First-principles data

| compound | symmetry | system | theory | near-Fermi-level density of states (DOS, window half-width ≈ 0.2 eV) [states/eV per atom] |
|---|---|---|---|---|
| RuNiGe4 | R-3m | (11-20) surface, 6.1 Å film | DFT (r2SCAN) | 0.491 |